First-principles data

We ran one-shot HSE06 on r2SCAN+rVV10 orbitals and geometries on a free-standing ZrO2 slab (parent phase: tetragonal P42/nmc, orientation: (101), cation layers: 8) (each surface loses 4 O per 45 Å² cell and gains 2 F per O lost, hkl referred to a 3.6 × 3.6 × 5.2 Å cell) (remark: not checked against measurements; it may have no barrier to the lower form; only metastable; the k-mesh can miss a band edge) and found that its EA (lower-vacuum-level face) is 3.53 eV.
When an O atom (bonded to 3 In; 2.53 Å from the defect) at an O vacancy holding two H (charge 0; as two H on metals; the missing O was bonded to 2 In and 2 Ga; nearest metals Ga at 1.8 Å, In at 2.3 Å, Ga at 2.5 Å, In at 2.6 Å and Ga at 3.5 Å) in amorphous In-Ga-O with In:Ga = 3:1 is calculated with r2SCAN (remark: not checked against measurements; a learned potential made the glass; with the core hole its sign may differ), the initial-state chemical shift of the O 1s binding energy from its mean in the defect-free film is 0.04 eV and the O 1s binding energy shift in the initial-state approximation, relative to the same atom without the defect is 0.32 eV.
When polar orthorhombic ZrO2 (space group Pca2_1) with 6.25% of the cations replaced by V and 3.12% of the anions replaced by N (zero external stress, one special quasi-random Zr30V2O62N2 cell, domain-wall-free switching with interchange of the spacer and polar layers) is calculated with HSE06 on r2SCAN+rVV10 geometries (remark: not checked against measurements), the polarisation switching barrier is 30.9 meV per formula unit.
When a Zn atom (bonded to 4 O; 2.94 Å from the defect) at an O vacancy holding one H (charge +1; as H on metal; the missing O was bonded to 1 Ga and 3 Zn; nearest metals Zn at 1.7 Å, Zn at 2.0 Å, Ga at 2.1 Å, Zn at 2.9 Å and Ga at 3.4 Å) in amorphous Ga-Zn-O with Ga:Zn = 1:1 is calculated with r2SCAN (remark: such values missed their lab check; a learned potential made the glass), the nuclear quadrupole coupling constant C_Q of ⁶⁷Zn is 25.1 MHz and the asymmetry parameter η of the electric field gradient tensor is 0.66.